DFT results

rhombohedral Sr<sub>2</sub>NBr (R3m) by PET-OMat-S (machine-learned potential) → formation enthalpy -1.36 eV per atom